Simulation summary

We ran r2SCAN on cubic Bi₂O₃ in I4̄3d, cubic (without spin polarization) and found that its computed Eg is 3.15 eV. Experiment gives Bi2O3 (α, monoclinic, P21/c) a band gap of 2.8 eV.
When V3BC in C2/m is calculated with r2SCAN, the net magnetic moment μ is 0.00 μB/atom.
When CaHgTl in P63mc is calculated with r2SCAN, the V/N is 27.0 Å³/atom.
When orthorhombic MnFe₃B₄ in Pmc2₁, orthorhombic is calculated with PBE, the maximum magnetic moment on an individual atom is 1.81 μB, the magnetisation μ0M is 0.98 T, the unsigned degree of spin polarisation at EF is 61 % and the FM stabilisation energy against the most favourable competing order is 9 meV per magnetic atom.